First-principles data

Formula, Space group, Case, Method, Result
Mn₂Rh₃Sb, #164, "copper replacing manganese (CuMn), 1 in 12", LDA, electronic density of states near the Fermi level (within about 0.4 eV) 0.677 states/eV per atom; electron spin polarization in an energy window around EF -13.77 %; net spin magnetization integrated over the cell 49.75 μ_B; maximum site-projected spin moment 3.626 μ_B
TiSnTaSe₆, #156, "arsenic replacing selenium (AsSe) (site 6 of 6), 1 in 24", HISS, electronic density of states near the Fermi level (within about 0.4 eV) 0.209 states/eV per atom